compound  system  theory  remark  shortest Si-O distance from the antisite atom [Å]  shortest Si-Si distance from the antisite atom [Å]  Voronoi volume of the Si antisite atom [Å³]
silicon substituted for titanium at the coherent interface between C54-phase TiSi2(001) and oxygen-terminated alpha-quartz SiO2(0001)  most stable site, one antisite atom per 0.59 nm², matched at 1:1 surface cells, rotated by 0.1°, SiO2 strained by -2.9% and -3.4%, with a the shortest axis and c the longest  r2SCAN  an idealized interface, with no sites tried inside the SiO2  1.64  2.26  12.2